Simulation summary

crystal	case	theory	remark	density of states at the Fermi level [states/(eV atom)]
amorphous Ti54Al36N10	melt-quenched	GGA-PBEsol	a learned potential made the glass	0.83
amorphous Ta54N36O10 (a-Ta54N36O10)	melt-quenched	GGA-PBEsol	a learned potential made the glass	0.38